[RPBE//rev-vdW-DF2] decomposition of chemisorbed or physisorbed Ti(NH3)Cl3 to surface-bound Ti(NH2)Cl3 and H on N/Ti-terminated TiN(100) (remark: this method puts whole depositions too far uphill): reaction energy relative to isolated adsorbed species, without coadsorbate interactions = -0.56 eV
[RPBE//rev-vdW-DF2] reaction of Ti(N(CH3)2)2Cl2* with AlI2* to give Ti(N(CH3)2)2Cl* and AlClI2* on Al-terminated γ-TiAl(110) (remark: this method puts whole depositions too far uphill): reaction energy relative to isolated adsorbed species, without coadsorbate interactions = -0.03 eV
[rev-vdW-DF2] the reaction Ru(C6H6)(chd)* → Ru(cyclo[CCHCHCHCHCH])(chd)* + H* on Ru(0001) precovered with 2.5 CN per nm², 1.59 nm² cell, chd: 1,3-cyclohexadiene (remark: this method puts whole depositions too far uphill): reaction energy relative to isolated adsorbed species, without coadsorbate interactions = -2.83 eV
[rev-vdW-DF2] reaction Mo((CH3)3CN)2Cl2* + Si(CH3)3* → Mo((CH3)3CN)2Cl* + SiCl(CH3)3* on Mo(110) (remark: this method puts whole depositions too far uphill): reaction energy relative to isolated adsorbed species, without coadsorbate interactions = 1.47 eV